Calculated properties

With HSE06, we obtain for AsSeS (space group C2/m) a theoretical band gap E_g of 0.74 eV.
With DD-r²SCANH, we obtain for Be2CaN2 (space group I4/mcm) a theoretical band gap E_g of 4.43 eV.